Calculated properties

When RuAl2 in P-3m1 is calculated with r2SCAN, the density of states within about 0.2 eV of the Fermi energy is 0.530 states/eV per atom.
When a 2D form of monoclinic MoCr2S6 in C2/m, no. 12 (layer count 2) is calculated with r2SCAN, the density of states within about 0.2 eV of the Fermi energy is 0.472 states/eV per atom, the spin polarization near the Fermi level is 26.95 % and the maximum atom-resolved spin moment is 1.845 μB.
We ran LDA on the (100) surface of ZrPtSi2 in Pmn21 (6.1 Å film) and found that its density of states within about 0.2 eV of the Fermi energy is 0.502 states/eV per atom.
We ran PBEsol on tetragonal SnRh2Ir in I4/mmm, no. 139 and found that its density of states within about 0.2 eV of the Fermi energy is 1.176 states/eV per atom and its mean Fermi velocity ⟨v_F⟩ is 2.183 10⁵ m/s.
We ran LDA on a (100)-oriented surface of monoclinic CuAl in C2/m, no. 12 (7.6-Å-thick slab) and found that its density of states within about 0.2 eV of the Fermi energy is 0.426 states/eV per atom.
When a (10-10)-oriented surface of trigonal NiCo2Si6 in P-3m1, no. 164 (6.6-Å-thick slab) is calculated with PBE, the density of states within about 0.2 eV of the Fermi energy is 0.505 states/eV per atom.
We ran PBE on the (11-20) surface of HfMg in P-6m2 (9.1 Å film) and found that its density of states within about 0.2 eV of the Fermi energy is 0.815 states/eV per atom.
We ran PBE+D3(BJ) on a 2D form of trigonal GaIn2S4 in P3m1, no. 156 (1-layer slab) and found that its density of states within about 0.2 eV of the Fermi energy is 0.415 states/eV per atom.